Task: estimate the r2SCAN meta-GGA result for LaBi2Pb [P4/mmm] (remark: doubtful: the cell and its end members may not have kept one structure).
Answer: energy relative to the composition-weighted average of LaPb3 and LaBi3 in their Pm-3m forms -8.083 meV per atom